Simulation summary

Task: estimate the r²SCAN+U result for Al2Mo4O9 (P321).
Answer: maximum on-site magnetic moment 1.69 Bohr magnetons, saturation magnetization 0.00 T and min(E_non-FM) − E_FM -395 meV per magnetic atom

Q: What does r²SCAN give for V4CrRh (P-3m1)?
A: The maximum on-site magnetic moment is 2.52 Bohr magnetons, the saturation magnetization is 0.01 T and the Fermi-level spin polarization magnitude is 8 %.

Q: What does r²SCAN+rVV10 give for BiRu2O5 (Pnn2)?
A: The maximum on-site magnetic moment is 0.78 Bohr magnetons, the saturation magnetization is 0.00 T and the min(E_non-FM) − E_FM is -32 meV per magnetic atom.

Task: estimate the r²SCAN+U result for VSbF8 (P-1) (remark: the magnetic order is undecided).
Answer: maximum on-site magnetic moment 1.54 Bohr magnetons, saturation magnetization 0.16 T and min(E_non-FM) − E_FM 0.0 meV per magnetic atom

Q: What does r²SCAN give for Nb4Mn3Be5 (P-6m2) (remark: the magnetic order is undecided)?
A: The maximum on-site magnetic moment is 2.09 Bohr magnetons, the saturation magnetization is 0.00 T, the Fermi-level spin polarization magnitude is 0.00 % and the min(E_non-FM) − E_FM is -90.9 meV per magnetic atom.

Task: estimate the r²SCAN result for Cr2Cu5Ga3 (P4/nmm).
Answer: maximum on-site magnetic moment 3.22 Bohr magnetons, saturation magnetization 0.00 T, Fermi-level spin polarization magnitude 0.00 % and min(E_non-FM) − E_FM -228.9 meV per magnetic atom

Q: What does r²SCAN+rVV10 give for VNi3P3 (Cmcm)?
A: The maximum on-site magnetic moment is 1.34 Bohr magnetons, the saturation magnetization is 0.00 T, the Fermi-level spin polarization magnitude is 0.00 % and the min(E_non-FM) − E_FM is -49 meV per magnetic atom.

Q: What does r²SCAN give for Ag4CdFe2SnO8 (P1)?
A: The maximum on-site magnetic moment is 3.59 Bohr magnetons, the saturation magnetization is 0.00 T and the min(E_non-FM) − E_FM is -174 meV per magnetic atom.

Task: estimate the r²SCAN result for Li2CoSn5 (I212121).
Answer: maximum on-site magnetic moment 0.91 Bohr magnetons, saturation magnetization 0.00 T, Fermi-level spin polarization magnitude 0.00 % and min(E_non-FM) − E_FM -6.2 meV per magnetic atom

Q: What does r²SCAN give for Zr6AlGe (P-4) (remark: the magnetic order is undecided)?
A: The maximum on-site magnetic moment is 0.13 Bohr magnetons, the saturation magnetization is 0.04 T, the Fermi-level spin polarization magnitude is 8 % and the min(E_non-FM) − E_FM is 2 meV per magnetic atom.

Task: estimate the r²SCAN+rVV10 result for YCr2As3 (P63/mmc).
Answer: maximum on-site magnetic moment 2.92 Bohr magnetons, saturation magnetization 0.00 T, Fermi-level spin polarization magnitude 0.00 % and min(E_non-FM) − E_FM -131 meV per magnetic atom

Task: estimate the r²SCAN+U result for NiInO3 (Ibca).
Answer: maximum on-site magnetic moment 1.12 Bohr magnetons, saturation magnetization 0.21 T and min(E_non-FM) − E_FM 5 meV per magnetic atom